Computed values

The reaction O-H* + InMe3 → O-InMe2* + CH4 (first ligand exchange) on α-cristobalite SiO2(101) with 2.4 OSiMe3 and 2.4 OH per nm² (1.63 nm² cell) was studied in transition-state theory on rev-vdW-DF2//r2SCAN+rVV10 (remark: r2SCAN+rVV10 missed its lab check on barriers), where its log10 reaction rate (s⁻¹ per free site, from the gas, 1 Torr, 100 °C) equals -2.2, its log10 reaction rate (s⁻¹ per free site, from the gas, 1 Torr, 200 °C) equals -1.9, its log10 reaction rate (s⁻¹ per free site, from the gas, 1 Torr, 300 °C) equals -1.7, its log10 reaction rate (s⁻¹ per free site, from the gas, 1 Torr, 400 °C) equals -1.5, its decadic logarithm of the unimolecular rate constant (s⁻¹) for reaction of the adsorbed complex at 100 °C equals 5.1 and its decadic logarithm of the unimolecular rate constant (s⁻¹) for reaction of the adsorbed complex at 200 °C equals 6.7.